{"compound": "Sr5Cu2O8", "space_group": "I4/mmm, No. 139", "system": "neutral vacant strontium site (site 1 of 2), 45-atom supercell, elemental reference states", "method": "OFR2", "remark": "doubtful: it includes the strain energy of another functional's geometry", "formation energy [eV]": 6.21}
{"compound": "Sc6InN7", "space_group": "R-3, No. 148", "system": "neutral oxygen at an interstitial site, 28-atom supercell, elemental reference states", "method": "SevenNet-l3i5 (machine-learned potential)", "formation energy [eV]": 1.33}
{"compound": "Ti2Rh", "space_group": "Cmcm, No. 63", "system": "neutral vacant titanium site (next to 4 Rh and 10 Ti), 36-atom host supercell, Ti-rich regime", "method": "PET-OMat-S (machine-learned potential)", "formation energy [eV]": 2.04}
{"compound": "Mo2Al", "space_group": "P-3m1, No. 164", "system": "neutral vacant aluminum site, 27-atom host supercell, Al-rich regime", "method": "OFR2", "remark": "doubtful: it includes the strain energy of another functional's geometry", "formation energy [eV]": 2.78}
{"compound": "Y2Fe3Al", "space_group": "P6_3/mmc, No. 194", "system": "neutral vacant aluminum site, 36-atom supercell, elemental reference states", "method": "r2SCAN", "remark": "doubtful", "formation energy [eV]": 2.61}
{"compound": "Ge2Si13C", "space_group": "Cm", "system": "neutral Si vacancy (site 10 of 13), 32-atom cell, from the pure elements", "method": "PBEsol", "remark": "doubtful: a label or description may not fit the structure that was computed", "formation energy [eV]": 2.46}
{"compound": "NbRhCu4", "space_group": "F-43m, No. 216", "system": "neutral vacant copper site, 24-atom supercell, elemental reference states", "method": "SG4", "remark": "doubtful: it includes the strain energy of another functional's geometry", "formation energy [eV]": 1.12}
{"compound": "Ru2CoAl3", "space_group": "P4/mmm, No. 123", "system": "neutral vacant aluminum site (8-fold site), 24-atom supercell, elemental reference states", "method": "PBEsol", "formation energy [eV]": 4.58}
{"compound": "Tl2Cu2HfSe4", "space_group": "C2/m", "system": "neutral Se vacancy (4-fold site), 27-atom cell, from the pure elements", "method": "r2SCAN", "formation energy [eV]": 2.46}
{"compound": "Cd7HgSe8", "space_group": "P3m1, No. 156", "system": "neutral vacant selenium site (site 1 of 8), 48-atom supercell, elemental reference states", "method": "r2SCAN", "formation energy [eV]": 3.15}
{"compound": "Hf3ZrS2Se6", "space_group": "P3m1, No. 156", "system": "neutral selenium-on-sulfur antisite defect (site 2 of 2), 36-atom supercell, elemental reference states", "method": "optB88-vdW", "remark": "doubtful: it includes the strain energy of another functional's geometry", "formation energy [eV]": 0.64}
{"compound": "VNi7", "space_group": "P-6m2, No. 187", "system": "neutral vanadium-on-nickel antisite defect (site 1 of 3), 24-atom host supercell, Ni-rich regime", "method": "MACE-MPA-0 (machine-learned potential)", "formation energy [eV]": -0.80}
{"compound": "SrRuSi3", "space_group": "I4mm, No. 107", "system": "neutral vacant ruthenium site, 25-atom supercell, elemental reference states", "method": "PET-OMat-S (machine-learned potential)", "formation energy [eV]": 2.39}
{"compound": "Sc2IrNi3", "space_group": "R-3m, No. 166", "system": "neutral vacant iridium site, 24-atom supercell, elemental reference states", "method": "r2SCAN", "formation energy [eV]": 3.35}
{"compound": "La2Pd3IrSn4", "space_group": "P-4m2", "system": "neutral La vacancy, 30-atom cell, from the pure elements", "method": "r2SCAN", "formation energy [eV]": 4.20}
{"compound": "Au2Ag5Al", "space_group": "Pbam, No. 55", "system": "neutral silver-on-aluminum antisite defect, 32-atom supercell, elemental reference states", "method": "r2SCAN", "remark": "doubtful", "formation energy [eV]": 0.35}
{"compound": "Ag4BiSb", "space_group": "F-43m, No. 216", "system": "neutral nitrogen at an interstitial site, 24-atom supercell, elemental reference states", "method": "PET-OMAD-S (machine-learned potential)", "formation energy [eV]": 2.30}
{"compound": "Hf12ZrAl3", "space_group": "P4/mmm", "system": "neutral Hf vacancy (site 4 of 5), 32-atom cell, from the pure elements", "method": "SCAN+rVV10", "remark": "doubtful: it includes the strain energy of another functional's geometry", "formation energy [eV]": 2.63}
{"compound": "In6N5As", "space_group": "Cm, No. 8", "system": "neutral vacant nitrogen site (site 2 of 3), 36-atom supercell, elemental reference states", "method": "r2SCAN", "formation energy [eV]": 1.25}
{"compound": "CsPd2F5", "space_group": "C2/m, No. 12", "system": "neutral helium at an interstitial site, 32-atom supercell, elemental reference states", "method": "r2SCAN", "remark": "doubtful: a reported test of magnetic order or of stability may not show what is said of it", "formation energy [eV]": -0.35}
{"compound": "MnZn2WO6", "space_group": "R3, No. 146", "system": "neutral fluorine at an interstitial site, 40-atom supercell, elemental reference states", "method": "PBEsol", "remark": "not the ground state", "formation energy [eV]": -1.48}
{"compound": "CdRhF6", "space_group": "R-3", "system": "neutral F vacancy, 32-atom cell, from the pure elements", "method": "HSE06", "remark": "doubtful: it includes the strain energy of another functional's geometry", "formation energy [eV]": 2.85}
{"compound": "TaMnIrRh", "space_group": "I-4m2", "system": "neutral Ir-on-Ta antisite, 32-atom cell, from the pure elements", "method": "LDA", "remark": "doubtful: it includes the strain energy of another functional's geometry", "formation energy [eV]": 1.01}
{"compound": "CaNi4Al8", "space_group": "C2/m, No. 12", "system": "neutral vacant aluminum site (10-fold site), 26-atom supercell, elemental reference states", "method": "MACE-MPA-0 (machine-learned potential)", "formation energy [eV]": 1.72}